Relaxed structures from a DFT study of these cases:
- a 2-atom Al cluster on hydroxylated monoclinic HfO2(-111), with 2.3 terminal OH and 2.3 bridging OH per nm²
- a single Al adatom on hydroxylated monoclinic HfO2(-111), with 2.3 terminal OH and 2.3 bridging OH per nm²
- a 3-atom Al cluster on hydroxylated monoclinic HfO2(-111), with 2.3 terminal OH and 2.3 bridging OH per nm²
- a 4-atom Al cluster on hydroxylated monoclinic HfO2(-111), with 2.3 terminal OH and 2.3 bridging OH per nm²
- a 5-atom Al cluster on hydroxylated monoclinic HfO2(-111), with 2.3 terminal OH and 2.3 bridging OH per nm²
- a 6-atom Al cluster on hydroxylated monoclinic HfO2(-111), with 2.3 terminal OH and 2.3 bridging OH per nm²

They can include metastable forms and reference structures, such as a clean host or a free molecule. Learned potentials proposed many of the starting structures, and made any amorphous part.

A slab (Al6H12Hf36O78), relaxed in rev-vdW-DF2 with the first 45 atoms held:
132
Lattice="11.8704 0 0 -4.9449 11.0328 0 0 0 29.8" pbc="T T F"
H 5.752 0.768 2.002
H 0.146 4.445 2.002
H 6.412 8.123 2.002
O 6.536 0.736 2.554
O 0.931 4.414 2.554
O 7.197 8.091 2.554
H 7.313 2.318 2.788
H 1.708 5.995 2.788
H -3.897 9.673 2.788
O 7.826 3.063 3.194
O 2.221 6.74 3.194
O -3.384 10.418 3.194
O 10.59 0.437 3.717
O 4.985 4.115 3.717
O -0.62 7.792 3.717
O 4.18 0.523 3.891
O -1.425 4.201 3.891
O 4.84 7.878 3.891
O 1.743 1.993 4.308
Hf 9.5 2.306 4.263
O 8.008 5.67 4.308
Hf 3.895 5.984 4.263
O 2.403 9.348 4.308
Hf -1.71 9.662 4.263
Hf 6.26 0.164 4.484
O 8.253 0.694 4.527
Hf 3.756 2.563 4.467
Hf 0.655 3.842 4.484
O 2.648 4.372 4.527
Hf -1.849 6.241 4.467
Hf 6.92 7.519 4.484
O -2.957 8.05 4.527
Hf 4.416 9.918 4.467
Hf 0.508 0.409 4.787
Hf 6.773 4.087 4.787
Hf 1.168 7.764 4.787
O 5.818 2.115 5.187
O 0.212 5.793 5.187
O 6.478 9.47 5.187
O -0.556 2.245 5.378
O 5.71 5.923 5.378
O 0.105 9.6 5.378
O 8.502 3.201 5.728
O 2.897 6.879 5.728
O -2.708 10.556 5.728
O 3.688 2.744 6.443
O 4.354 10.107 6.444
O -1.905 6.453 6.453
O 6.604 0.14 6.807
O 1.013 3.84 6.812
O 7.282 7.511 6.827
O 0.206 0.286 6.956
O 6.464 3.974 6.959
O 0.862 7.655 6.964
Hf 5.498 1.969 7.302
Hf -0.124 5.668 7.324
Hf 6.15 9.329 7.306
Hf -0.27 2.275 7.563
O -1.384 4.086 7.619
Hf 5.994 5.959 7.626
O 4.886 7.767 7.639
Hf 0.387 9.625 7.641
O 4.224 0.403 7.677
O 9.628 1.669 7.684
O 4.008 5.364 7.702
O -1.598 9.021 7.711
Hf 8.506 3.487 7.758
Hf 2.908 7.202 7.761
Hf -2.693 10.835 7.769
Hf 8.356 0.105 7.999
Hf 2.763 3.788 7.986
Hf -2.839 7.439 8.04
O 1.769 1.776 8.371
O 8.045 5.465 8.37
O 2.426 9.164 8.384
O 7.23 1.942 8.526
O 1.639 5.66 8.559
O -3.991 9.3 8.584
O 4.552 2.999 8.852
O -1.06 6.639 8.915
O 5.211 10.337 8.877
O -0.291 2.535 9.602
O 5.976 6.169 9.668
O 0.341 9.788 9.699
O 8.8 3.496 9.926
O 3.223 7.273 9.974
O -2.416 10.861 9.996
O 2.389 3.646 10.078
O 3.079 11.013 10.098
O -3.205 7.309 10.16
Hf 1.465 1.679 10.521
Hf 7.693 5.311 10.528
Hf 2.117 9.057 10.595
Hf 2.061 5.606 10.731
O 5.594 1.368 10.769
Hf 7.595 1.919 10.829
Hf 4.494 3.196 10.82
O 0.018 5.042 10.828
Hf -3.689 9.288 10.776
Hf 5.141 10.62 10.848
O 6.215 8.76 10.915
O 0.218 0.109 11.013
Hf -1.185 6.78 10.951
Hf -1.265 3.456 11.094
O 6.51 3.716 11.081
O 0.852 7.403 11.163
Hf -0.635 10.912 11.221
Hf 4.94 7.158 11.284
O 4.021 5.158 11.377
O 9.658 1.577 11.464
O -1.625 8.854 11.492
O 3.232 1.724 11.592
O 9.488 5.231 11.634
O 3.89 9.231 11.783
O 6.732 6.296 12.133
O 0.411 2.67 12.167
O 1.164 10.14 12.16
H 1.742 10.941 12.491
H 0.907 3.366 12.653
O 7.329 1.264 12.758
O 1.689 5.323 12.849
O -3.626 9.109 12.915
H 6.846 6.141 13.082
Al 1.084 7.146 13.1
H 2.562 5.256 13.288
H 8.079 1.2 13.371
Al -1.829 8.865 13.367
H 7.472 9.032 13.5
Al 3.657 8.159 13.551
Al -0.065 10.668 14.178
Al -0.632 7.384 15.019
Al 1.596 8.879 15.009
